Simulation summary

We ran DFT-HSE06 on rhombohedral AlGeTe3 (#148) and found that its theoretical band gap is 1.72 eV.